r2SCAN predicts that ordered Sc$_{0.5}$In$_{0.5}$N (space group P4/mmm) has a θ$_D$ from elastic constants of 637.3 K.
PET-MAD-S 1.6 (machine-learned potential) gives ordered Hg$_{0.75}$Zn$_{0.25}$Se$_{0.5}$S$_{0.5}$ (space group Pm) a θ$_D$ from elastic constants of 170.4 K.
LDA gives ScAlO$_3$ (space group R3c) a θ$_D$ from elastic constants of 794.1 K.
PBEsol gives CoNiCdGe (space group P4mm) a θ$_D$ from elastic constants of 348.1 K.
SevenNet-l3i5 (machine-learned potential) gives ordered In$_{0.6}$Al$_{0.4}$P$_{0.4}$As$_{0.6}$ (space group Cm) a θ$_D$ from elastic constants of 297.4 K.
PET-MAD-S 1.6 (machine-learned potential) gives ordered Mg$_{0.75}$Cd$_{0.25}$O (space group Pm$\bar{3}$m) a θ$_D$ from elastic constants of 661.2 K.
PBE gives ordered Na$_{0.5}$Li$_{0.5}$Ta$_{0.5}$Nb$_{0.5}$O$_3$ (space group R3) a θ$_D$ from elastic constants of 357.3 K.
MACE-MPA-0 (machine-learned potential) gives GaScAlBN$_4$ (space group Aem2) a θ$_D$ from elastic constants of 682.5 K.
PBEsol gives ScInAlGaO$_6$ (space group R3) a θ$_D$ from elastic constants of 596.9 K.
PBE predicts that GaAlNAs (space group P222$_1$) has a θ$_D$ from elastic constants of 414.9 K.
MACE-MPA-0 (machine-learned potential) gives ordered Zn$_{0.5}$Cd$_{0.5}$SnO$_3$ (space group Cm) a θ$_D$ from elastic constants of 408.2 K.
SevenNet-l3i5 (machine-learned potential) gives Lu6AlGaO12 (space group R-3) a θ$_D$ from elastic constants of 409.2 K.
MACE-MPA-0+D3(BJ) (machine-learned potential) gives YGa$_2$AlN$_4$ (space group Cmm2) a θ$_D$ from elastic constants of 455.3 K.
MEAM (force field) predicts that Mn$_2$Fe$_3$Co$_3$ (space group R$\bar{3}$m) has a θ$_D$ from elastic constants of 424.6 K.
SevenNet-0 (machine-learned potential) predicts that InBi2GaO6 (space group R3) has a θ$_D$ from elastic constants of 293.7 K.
SevenNet-l3i5+D3(BJ) (machine-learned potential) gives ordered Hf$_{0.5}$Zr$_{0.5}$Ge$_{0.5}$Si$_{0.5}$O$_4$ (space group I$\bar{4}$) a θ$_D$ from elastic constants of 558.0 K.
PET-OMat-S (machine-learned potential) predicts that ordered PbTe$_{0.5}$S$_{0.5}$ (space group P4/mmm) has a θ$_D$ from elastic constants of 182.1 K.
PBE gives InAlS3 (space group R3c) a θ$_D$ from elastic constants of 372.5 K.
PBE gives Ta2NbSi6 (space group C222) a θ$_D$ from elastic constants of 569.7 K.
PET-OMAD-S+D3(BJ) (machine-learned potential) gives Na3LiInVO6 (space group P1) a θ$_D$ from elastic constants of 273.2 K.
PET-OMat-S (machine-learned potential) gives ordered SnTe$_{0.75}$S$_{0.25}$ (space group Pm$\bar{3}$m) a θ$_D$ from elastic constants of 195.4 K.
PET-MAD-S 1.6 (machine-learned potential) predicts that Cu5Ag3 (space group I4/mmm) has a θ$_D$ from elastic constants of 302.5 K.
PBEsol gives ordered Sn$_{0.5}$Si$_{0.5}$O$_2$ (space group I4$_1$md) a θ$_D$ from elastic constants of 623.8 K.
PBE gives VWN$_2$ (space group P$\bar{6}$m2) a θ$_D$ from elastic constants of 689.2 K.